{"compound": "D019 Ti3In", "space_group": "P63/mmc", "method": "GGA-PBEsol", "volume [Å³ per atom]": 17.5}
{"compound": "titanium rhodium phosphide (TiRhP)", "space_group": "F-43m", "method": "PET-OMAD-S (machine-learned potential)", "volume [Å³ per atom]": 15.4}